clean β-Ga2O3(010) slab, surface Ga atom (bonded to 4 O; 0.4 Å below the surface's top heavy atom; one of 4 alike) / r2SCAN on r2SCAN+rVV10 geometries (remark: the surface is metastable, as it has a lower form) / atoms-in-molecules (AIM) charge on Ga in the ground state 1.87 e / Bader charge on core-ionised Ga, counting the hole's positive charge 2.24 e
wurtzite GaN in P63mc, B on Ga's site next to a vacancy of N, charge +3, atom: Ga with 3 N at 1.86 to 1.87 Å, 2.3 Å from the defect / r²SCAN / QTAIM atomic charge of Ga in the ground state 1.50 e / Δq_Bader(Ga) relative to the pristine bulk -0.11 e